With SevenNet-0 (machine-learned potential), we obtain for PbZnSeTe (R3m) a lowest optical phonon at the zone centre (negative if imaginary) of 27.36 cm⁻¹. Calculations on AuAgZn₆ (R-3m) (pressurized to 2.5 GPa) with PET-OMat-S (machine-learned potential) yield a volume of 15.2 Å³ per atom. With PBE+D3(BJ), we obtain for BiCl₃ (C2/m) (using the BiBr₃ cell parameters) (remark: without LO-TO splitting) a highest zone-center phonon frequency of 236 cm⁻¹. With mBJ, we obtain for SnZnSeTe (P3m1) a hole mass (harmonic mean over directions) of 0.429 m_e. Calculations on Ba₂BiVO₆ (P4/mmm) with DFT-PBE yield a density of states within about 0.2 eV of the Fermi level of 0.188 states/eV per atom. With DFT-PBE, we obtain for TaVO5 (I4mm) (on the lattice of TaNbO5) (remark: doubtful: the gap is so narrow that the bands may be crossed or inverted) a calculated band gap of 0.08 eV. With DFT-PBEsol, we obtain for CsSnBrI2 perovskite (P4/mmm) (-0.75% biaxial strain in the (001) plane) (remark: doubtful) an energy relative to the unstrained cell of 0.839 meV/atom. With DFT-r2SCAN, we obtain for K₃TaNb₂O₉ (Amm2) ((100)-plane biaxial strain: +3%) a calculated smallest direct gap of 3.292 eV.